First-principles data

Compound, Symmetry, Functional, Result
CuK2Cl2F2, Cmce, r2SCAN shifted to the HSE06 gap, real part of the refractive index for E ∥ a at 589 nm 1.68; refractive index for 589 nm light polarised parallel to the b-axis 1.60; index of refraction along c at a wavelength of 589 nm 1.60
Fe6MnGe6, P6/mmm, r²SCAN, imaginary part of the interband dielectric function at 3 eV 13; imaginary part of the interband dielectric function at 5 eV 13